Simulation summary

Compound & Symmetry & Method & Result \\
\hline
Cs2TiI2Cl4 & I4/mmm & r2SCAN+rVV10 & conduction-band effective mass 3.30 m₀ \\
tetragonal Rh4CuAl5 & P4/mmm, No. 123 & r²SCAN & optical reflectivity R at 450 nm 44 %; optical reflectivity R at 550 nm 52 %; optical reflectivity R at 633 nm 57 %; optical reflectivity R at 650 nm 58 % \\